1. ruthenium monosilicide (Pm-3m), in tension along [100], other stresses relaxed: DFT-r2SCAN E (small strain) 481 GPa
2. nickel monoaluminide (Pm-3m), in compression along [111], other stresses relaxed: DFT-r2SCAN E (small strain) 319 GPa
3. molybdenum phosphide (P-6m2), WC-type structure, in tension along [10-10], other stresses relaxed: DFT-r2SCAN E (small strain) 302 GPa
4. aluminum (Fm-3m), in tension along [110], other stresses relaxed: DFT-r2SCAN E (small strain) 117 GPa